Computed values

1. Si(110) with adsorbed H covering the rest of the surface, band of the bend of SiH bonded to three Si (8 modes per cell) at the reacting site after the step SnCl4(g) → SnCl3* + Cl* (at two bonded surface atoms (bare Si and bare Si)), cell area 1.3 nm²: rev-vdW-DF2 (remark: not checked against measurements; the product may have lower forms) infrared band strength per cell for out-of-plane polarisation 3.0 km/mol
2. gas-phase dissociative ionization e⁻ + Pt(MeCp)Me2(NH2) → Pt(MeCp)Me2⁺ + NH2 + 2 e⁻: PBE0-D3(BJ)//ωB97X-D3(BJ) (remark: not checked against measurements) thermodynamic energy threshold E_thr at 0 K 8.71 eV
3. F-terminated amorphous HfO2 (6.7 F nm⁻²), surface Hf atom (bonded to 5 O and F, and to F of the adsorbate; 3.2 Å below the adsorbate-free surface's top heavy atom) beside reacted F2 (split into 2 × F (on Hf)), surface coverage 0.84 nm⁻²: r2SCAN ΔSCF on r2SCAN+rVV10 geometries (remark: its lab check passed, but had no case like this; one small patch, and a learned potential made the glass; the surface is metastable, as it has a lower form; other products may be lower; less sure for a transition metal in a compound) hafnium 4f7/2 core-electron binding energy shift (ΔCEBE) from the same level in the substrate 0.35 eV, initial-state contribution to the substrate-referenced hafnium 4f7/2 binding-energy shift 0.07 eV, core-hole screening contribution to the Hf 4f7/2 BE shift relative to the substrate signal 0.28 eV
4. amorphous In-Ga-Zn-O (In:Ga:Zn = 10:1:1), In atom (bonded to 6 O; to 5 O without the defect; 2.71 Å from the defect) at interstitial H (charge -1; as a hydroxyl; nearest metals In at 2.5 Å, In at 2.6 Å, In at 2.7 Å, In at 2.7 Å and In at 3.0 Å): DFT (r2SCAN) (remark: not checked against measurements; a learned potential made the glass; it may ionize in a larger cell; metals trap two of the electrons, and in HSE06 such forms are almost never as stable as charge +1; includes a lasting rearrangement of the glass; without the cell's charged background, about 0.2 eV higher per unit of positive charge; with the core hole its sign may differ) In 1s binding energy shift in the initial-state approximation, relative to the In mean in the pristine film -0.58 eV, initial-state In 1s core-level shift (CLS) from the same atom's binding energy in the pristine structure -0.25 eV
5. free pair of neutral lutetium and mercury atoms, pair potential normalized to the Coulomb repulsion of the bare nuclei, lowest electronic state obtained: scalar-relativistic r2SCAN (remark: not checked against measurements) Coulomb screening function at an internuclear distance of 1.6 Å 0.000476, Coulomb screening function at an internuclear distance of 1.8 Å 0.000248, Coulomb screening function at an internuclear distance of 2 Å 0.000123, Coulomb screening function at an internuclear distance of 2.2 Å 5.47e-05, Coulomb screening function at an internuclear distance of 2.4 Å 1.75e-05, Coulomb screening function at an internuclear distance of 2.6 Å -1.93e-06
6. A-type lanthanum sesquioxide, O self-interstitial complexed with a substitutional Ge impurity at the La site, charge +2, spin 1/2, about C1 symmetry, nucleus: O with 4 La at 2.35 to 2.41 Å and 1 O at 2.57 Å, 2.57 Å from the atom with the most spin: DD-PBE0 on HSE06 geometries (remark: the sign means little, as η is near 1) e²qQ/h for ¹⁷O -0.38 MHz
7. dissociation of SiH2I2* into SiH2I* and I* on the Si-terminated NbSi2(10-12) surface precovered with 13.7 Si atoms/nm², surface cell area 1.53 nm²: optB88-vdW//rev-vdW-DF2 (remark: the same calculation in rev-vdW-DF2 missed its lab check on clean surfaces' barriers; the layer has a lower arrangement that the search missed; it binds differently on the clean surface) transition-state destabilisation relative to the clean surface, both energies referenced to the gas (positive = less stable) 0.96 eV
8. cubic Y2O3 (space group Ia-3), Zr on Y's site next to interstitial O, charge -2, C1 symmetry, local vibrational mode: the 2nd highest of 2: RPBE at r2SCAN's lattice (remark: its lab check passed, but had no case like this; may lie within the host's longitudinal optical band) harmonic frequency 619 1/cm
9. Zr2Al2O7 (amorphous), reaction Zr-O + NH3 → Zr-NH2 + H-O of one molecule with one Zr-O bond, at one 2.03 Å bond picked for a low transition state and for a low product, with the attacked Zr bonded to 7 O, and the leaving O to 1 Al and 2 Zr at angles of 104° and 129° to the bond, with the molecule beside it, before it reacts: r2SCAN+rVV10 (remark: a learned potential made the glass; other bonds change too) Bader charge on the attacked Zr atom 2.66 e, net Bader charge on the departing O -1.45 e, Bader charge of the nitrogen from the molecule -1.41 e, net atomic charge of the transferred H from Bader analysis 0.45 e
10. aqueous-phase Si–Cl bond scission in SiCl2(OH)-Cl by water (aided by HF), 3 additional explicit water molecules, 1 M etchant, associative mechanism: DLPNO-CCSD(T)/CBS//B3LYP-D4 plus ωB97M-V/SMD solvation (remark: this method missed its lab check) free energy of the pre-reaction complex with respect to the isolated reactants at 25 °C 20.8 kJ mol⁻¹
11. β-Si3N4(10-10) with 4.5 NH2/nm² and 4.5 NH/nm², band of the symmetric C-H stretch of CH3 bonded to N (the higher in wavenumber of 2 such; 3 modes per cell) at the reacting site after the step N-H* + Hf(NMe2)4 → N-Hf(NMe2)3* + HNMe2, cell area 1.3 nm²: DFT (PBEsol) (remark: such values missed their lab check in r2SCAN+rVV10; the product may have lower forms) intensity-weighted harmonic frequency ΣI_iω_i/ΣI_i 2846 1/cm
12. low-cristobalite SiO2(101) carrying 4.9 single (Q³) SiOH groups per 100 Å², reaction Ge-O-H* + SiH3(NiPr2) → Ge-O-SiH3* + HNiPr2 (next cycle's ligand exchange; following O-H* + GeCl4 → O-GeCl3* + HCl and then O-GeCl3* + H2O → O-GeCl2(OH)* + HCl and then O-GeCl2(OH)* + H2O → O-GeCl(OH)2* + HCl and then O-GeCl(OH)2* + H2O → O-Ge(OH)3* + HCl; the grafted Ge is bonded to one O of the surface), 1.63 nm² supercell: RPBE//r2SCAN+rVV10 (remark: r2SCAN+rVV10 missed its lab check on barriers; a higher saddle may lie on the way; the saddle covers only a later part of the step) E_act from the largest minimum-to-saddle rise 0.27 eV, saddle-point energy relative to the reactant asymptote 0.59 eV, effective barrier with desorption included (largest climb from any state to a later one along the reaction path) 0.59 eV
13. clean InAs(001) β2(2×4), reaction Al(CH3)3(g) → Al(CH3)2* + CH3* (dissociative adsorption; Al(CH3)2 goes to the As atom and CH3 to the In atom) at a threefold atom at the trench's edge and the dimer atom that it bears (bare In and bare As), 2.96 nm² surface cell: rev-vdW-DF2//r2SCAN+rVV10 (remark: not checked against measurements) pre-reaction adsorption energy, negative when bound -0.72 eV, reaction energy from separated reactants to product -0.66 eV
14. HfZrO4 (space group Pc), Al on Hf's site next to Ti on Hf's site, polar orthorhombic phase, Hf and Zr in alternate (001) planes, charge -2, spin 1/2, about C1 symmetry, nucleus: Hf with 7 O at 2.01 to 2.32 Å, 3.77 Å from the atom with the most spin: r2SCAN on HSE06 geometries spin density integrated over the atom's Voronoi cell 0.002 electrons
15. H-doped anatase TiO2 (I41/amd) with 1.56% of the O sites substituted (9.1×10²⁰ cm⁻³), periodic neutral impurities, r2SCAN lattice of the undoped host, spin-orbit coupling neglected: DFT (r2SCAN) (remark: the same calculation in HSE06 missed its lab check) computed bandgap shift of the undoped host with the same number of added electrons and a uniform compensating background 0.042 eV, optical mass m_opt with the donors replaced by host atoms and jellium at the same free-electron count 0.880 m_e, unscreened plasma frequency of the undoped host with the same number of electrons in a jellium background 1.20 eV
16. substitutional Si on an Hf site near the amorphous HfO2/amorphous InGaZn4O7 interface, a-HfO2 side, 1.2 Å from interface 1, site with 5 O nearest neighbors: hybrid DFT (HSE06) (remark: one site in one model; shallow levels aren't counted; includes a wider rearrangement of the stack) q for E_VBM ≤ EF ≤ E_CBM in a-InGaZn4O7 0.00 e
17. surface reaction SiClF3_ad → SiF3_ad + Cl_ad on Si-terminated WSi2(112) (tetragonal phase) in the presence of 9.6 coadsorbed F per nm², surface cell area 1.24 nm²: RPBE//rev-vdW-DF2 (remark: the surface itself rearranges; the layer rearranges into a higher form than its reference, and a lower one may exist; an adsorbed state may be short-lived; the barrier may be too high, as the path starts above the reactants' lowest state; may include a further rebuilding of the surface) reverse activation energy relative to the separately adsorbed products 2.07 eV
18. amorphous In-Ga-Zn oxide (In:Ga:Zn = 1:3:6), O atom (bonded to 1 In and 3 Zn at 1.98 to 2.15 Å), defect-free, quenched sample 8: HSE06 on r2SCAN geometries (remark: such values missed their lab check; a learned potential made the glass) nuclear quadrupole coupling constant C_Q of ¹⁷O 1.98 MHz
19. Mo(110) (clean surface), surface Mo atom (bonded to 10 Mo, and to 4 C of the adsorbate; 0.2 Å above the adsorbate-free surface's top heavy atom) beside intact adsorbed CpH, surface coverage 0.89 nm⁻²: r2SCAN ΔSCF on r2SCAN+rVV10 geometries (remark: its lab check passed, but had no case like this) Mo 3d5/2 core-level binding energy relative to EF (calibrated against one experimental peak) 228.02 eV, molybdenum 3d5/2 core-electron binding energy shift (ΔCEBE) from the same level in the substrate 0.12 eV, initial-state contribution to the substrate-referenced molybdenum 3d5/2 binding-energy shift 0.12 eV, core-hole screening contribution to the Mo 3d5/2 BE shift relative to the substrate signal 0.00 eV
20. hydroxylated m-ZrO2(001) slab with 7.5 bridge-bonded OH per nm² of surface, surface Zr atom (bonded to 6 O, and to N of the adsorbate; 1.0 Å below the adsorbate-free surface's top heavy atom) beside the adsorbed product of the step O-H* + ZrCp(NMe2)3 → O-Zr(C5H5)(NMe2)2* + HNMe2, surface coverage 0.93 nm⁻²: PBEsol ΔSCF on r2SCAN+rVV10 geometries (remark: its lab check passed, but had no case like this; its calibration, in a metal, may not carry over; the product may have lower forms; less sure for a transition metal in a compound) binding energy Eb of the zirconium 3d5/2 level with respect to the vacuum level of the surface without adsorbates (calibrated to one measured line) 186.16 eV
21. Pca2_1 ZrO2 (100) slab in vacuum (6 cation layers), clean 1×2 slab, polar direction c, 1 V_O and 1 substitutional Zn on Zr sites per 51 Å² cell, dopants in cation layer 1 (surface): one-shot HSE06 on r2SCAN+rVV10 orbitals and geometries (remark: not checked against measurements) doping energy with wurtzite ZnO as Zn reservoir and monoclinic ZrO2 as product phase 0.006 eV per Zn
22. an O vacancy with added H near the interface of Al2SiO5 on GaN(0001), 1.1 Å into the amorphous Al2SiO5 from interface 2, the N face, (000-1), of GaN against Al2SiO5: hybrid DFT (HSE06) (remark: one site in one model) total spin magnetization in charge state +1 0.00 μ_B, nearest-neighbor distance of the H atom, to Si, charge state +1 1.825 Å, IAO-based partial atomic charge on H at total charge +1 -0.27 e
23. w-aluminium nitride, N vacancy complexed with a substitutional Be impurity at the Al site, charge state 0: DFT (r2SCAN) (remark: such values missed their lab check) initial-state EB(defective) − EB(pristine) for N 1s, averaged over 3 atoms 2.2 Å from the defect center -0.16 eV, N 1s binding energy shift relative to defect-free bulk in the initial-state approximation (single atom 2.9 Å from the defect centre) 0.06 eV, initial-state EB(defective) − EB(pristine) for N 1s, averaged over 2 atoms 3.3 Å from the defect center 0.13 eV, initial-state EB(defective) − EB(pristine) for N 1s, averaged over 2 atoms 3.8 Å from the defect center 0.15 eV
24. Ru substituting for Al at the Σ7 (321)[-111] symmetric tilt grain boundary in CsCl-type NiAl, 3.26 solute atoms per nm²: r2SCAN + Landauer transport (remark: this method missed its lab check on pure metals' clean boundaries; may not be converged) ΔRA relative to the clean boundary 0.333 fΩ m², specific resistance 1.07 fΩ m², mean electron reflectance 52.9 %, Landauer conductance per unit area 0.4932 ×10¹⁵ S/m²
25. gas-phase dissociation Fe(CO)3(thf) → Fe(CO)2(thf) + CO, thf: tetrahydrofuran: PBE0-D3(BJ)//ωB97X-D3(BJ) (remark: not checked against measurements) energy required to break the bond at T = 0 K 1.50 eV
26. (2×1)-reconstructed Si0.5Ge0.5(100) surface with each dimer atom terminated by one chlorine atom, etch step (*Si)SiCl3 → *SiCl + SiCl2(g) (SiCl2 leaving; once the site has reacted with 2 HCl), at the Si initially bonded to Cl at 2.04, 2.04 and 2.04 Å and to Si at 2.38 Å, breaking its 2.04 Å and 2.38 Å bonds, 1.22 nm² cell: HSE06-D3(BJ)//r2SCAN+rVV10 (remark: r2SCAN+rVV10 missed its lab check on desorption; includes the strain of a crowded layer; may include the relief of strain in an etched pit; one random arrangement of the alloy) reaction energy E_rxn with the separated products as the final state 1.68 eV, E_des of the gaseous product 0.44 eV
27. Si dangling bond back-bonded to two O atoms and one Si atom near the SiO2/Si0.75Ge0.25(110) interface (Si0.75Ge0.25 strained to Si), 1.4 Å into the amorphous SiO2 from interface 1, total charge 0, reaction: Si• + H2S → Si-SH + H: hybrid DFT (HSE06) (remark: one path at one site in one model; the bonds that change differ from those named; the released atom ends up bonded, not free; an end point may not be fully relaxed; more than one step, with one saddle converged; the path dips below its start; not checked against measurements) ΔE‡ (forward) 0.23 eV
28. clean Si0.75Ge0.25(001)-(2×1) surface, band of the bend of SiH bonded to three Si (2 modes per cell) at the reacting site after the step AsH3(g) → AsH2* + H* (at the two atoms of one dimer (bare Si and bare Si)), cell area 2.4 nm²: r2SCAN+rVV10 (remark: not checked against measurements; the product may have lower forms) infrared band strength per cell for out-of-plane polarisation 0.1 km/mol
29. H-terminated Ge(111) (one H per top Ge) with 2.4 O per nm² adsorbed, reaction 1/2 O2(g) → O(surface), 1.25 nm² surface cell: RPBE//r2SCAN+rVV10 (remark: r2SCAN+rVV10 missed its lab check on metals) mean reaction energy between zero coverage and this coverage -2.31 eV, average reaction energy from 1.6 per nm² to this coverage -2.35 eV
30. zinc blende Zn0.67Mg0.33O with uncompensated vacancies on 4.17% of the O sites, zero stress, one Zn32Mg16O46 special quasirandom structure (SQS): r2SCAN+rVV10 V per cation 22.98 Å³
31. ditantalum carbide (Ta2C) (space group P-3m1, No. 164), nitrogen trapped by the carbon vacancy, N in 6-fold Ta coordination: RPBE on rescaled r2SCAN geometries (remark: not checked against measurements) Eb of interstitial N to the vacancy (no ZPE, Eb > 0 for attraction) 2.97 eV, vacancy trap binding energy for the nitrogen interstitial (attraction positive, r2SCAN ZPVE included) 2.98 eV
32. gas-phase oxidative addition Pt(CH3)2(cod) + H2S → PtH(CH3)2(cod)(SH), cod: 1,5-cyclooctadiene: PBE0-D3(BJ)//ωB97X-D3(BJ) (remark: the same calculation in ωB97M-V missed its lab check on activation energies; part of the path wasn't followed, so the barrier may be higher) enthalpy of the singlet transition state relative to the separated reactants at 298 K 83.7 kJ mol⁻¹